WC run on thenardite (Na2SO4) (Fddd), (010) surface, 9.5 Å film finished: IP = 6.3 eV